DFT results

r²SCAN+rVV10 run on clean strained Si(001)-(2×1), ε∥ = +3.0%, reaction SiHCl3(g) → SiHCl2* + Cl* (dissociative adsorption; the two halves go to the two atoms of one dimer) at whichever two nearby dimer atoms give the lowest path (bare Si and bare Si), 2.51 nm² surface cell finished: Si-Si internuclear distance across the new bond in the optimized product structure = 2.33 angstrom, length of the newly formed Cl-Si bond in the product = 2.08 angstrom